DFT results

Q: What does DD-PBE0 give for F3TlYb (Pm-3m) (remark: 4f levels left out)?
A: The computed electronic band gap is 7.03 eV.